Calculated properties

Rb2NaBiF6 (Fm-3m) by GGA-PBE -> density 4.43 g/cm³, energy above competing phases -11 meV/atom, cohesive energy 3.85 eV/atom